First-principles data

| Crystal | Symmetry | Theory | Aggregate compressional wave velocity VP [km/s] | vt (polycrystal) [km/s] | θD^el [K] |
|---|---|---|---|---|---|
| NbTa4Mo4 | Imm2 | GGA-PBEsol | 5.121 | 2.559 | 336.0 |